| Compound | Space group | Case | Functional | Remark | Result |
|---|---|---|---|---|---|
| OsAl | Pm-3m | Cd migration by the vacancy mechanism, on Al's site, paired with a vacancy of Al | optB86b-vdW on r2SCAN geometries | not checked against measurements; an upper bound; activation energies built on it missed their lab check | migration energy for three-dimensional diffusion 3.83 eV; highest saddle-point energy for solute jumps, relative to the most stable solute–vacancy pair 3.68 eV |
| single Ti adatom on bare TiN(111), ending in Ti | - | - | transition-state theory on r2SCAN+rVV10 with rev-vdW-DF2's prefactor | this method missed its lab check on barriers; the slab's magnetism may be an artefact | per-path rate constant for hopping in the lowest-barrier direction at 25 °C 5.6e+10 s⁻¹; per-path rate constant for hopping in the lowest-barrier direction at 100 °C 1.2e+11 s⁻¹ |
| Hf(NEtMe)4 adsorbed on fluorinated rutile SnO2(110), with 4.7 terminal F and 4.7 bridging F per nm² | - | coverage 0.58 per nm², reacted: its Hf on 2 F, rearranged, and in the adsorbate 1 N-N bond formed | r2SCAN+rVV10 | not checked against measurements; electrons probably enter the slab's conduction band, so it's sensitive to the cell and method; depends on the slab's thickness; other products may be lower | energy of reactive adsorption from the gas phase, negative for exothermic adsorption -3.42 eV |
| reaction AlCpCl* → AlCl* + (Cp)* on Al/Cu-terminated θ-CuAl2(101) | - | - | harmonic transition-state theory on optB88-vdW//rev-vdW-DF2 | the same calculation in rev-vdW-DF2 missed its lab check on barriers | log10 k_fwd (s⁻¹) at 200 °C 8.4; log10 k_fwd (s⁻¹) at 300 °C 9.1; log10 k_fwd (s⁻¹) at 400 °C 9.6; log10 of the reverse rate constant in s⁻¹ at 300 °C, per site at unit coverages 10.6 |
| zinc blende GaN with Li on 4.17% of the cation sites and Ta on 4.17% of the cation sites | - | stress-free, one quasi-random Ga44Li2Ta2N48 cell | r2SCAN+rVV10 | - | mean Bader net atomic charge on gallium 1.65 e; mean Bader net atomic charge on tantalum 2.50 e; mean Bader net atomic charge on lithium 0.87 e; mean Bader net atomic charge on nitrogen -1.65 e |
| the aqueous equilibrium [Ru(C2O4)(H2O)4] + C2O4²⁻ ⇌ [Ru(C2O4)2(H2O)2]²⁻ + 2 H2O | - | ligand, in any protonation state: oxalate | r2SCAN-D4/SMD//B3LYP-D4 with 12 explicit outer waters | the same calculation in ωB97M-V/SMD missed its lab check; the method's mean absolute error on like measurements is 2.9 log units | decadic logarithm of the complexation constant at 25 °C 5.6 |
| Si₃H₈* → SiH₃SiH₂SiH₂* + H* on tetragonal WSi₂(112), Si-terminated, 9.6 CO nm⁻² precoverage | - | supercell area of 1.24 nm² | harmonic transition-state theory on rev-vdW-DF2 | this method missed its lab check on clean surfaces' barriers; the surface itself rearranges; the layer rearranges into a lower form than its reference; the layer has a lower arrangement that the search missed; counts from the reactant's rearranged layer; the top may be too high, as its layer is in a higher form than the reactant's; the search may have missed a lower arrangement of the layer; may include a further rebuilding of the surface; the layer is metastable; only an estimate, as no saddle converged | log10 k_fwd (s⁻¹) at 200 °C -2.4; log10 k_fwd (s⁻¹) at 300 °C 0.2; log10 k_fwd (s⁻¹) at 400 °C 2.1 |
| cubic CeO₂ | - | Sc-on-Ce substitution (ScCe), spin-polarized, total moment 1 μB at charge state 0 and 0 μB at charge state -1 | hybrid DFT (HSE06) | from an extrapolated curve; such values missed their lab check | E_rel (q = 0, from the q = -1 geometry) 1.05 eV; electron–phonon coupling strength (Huang–Rhys factor) in charge state 0, from the geometry of charge state -1 33 |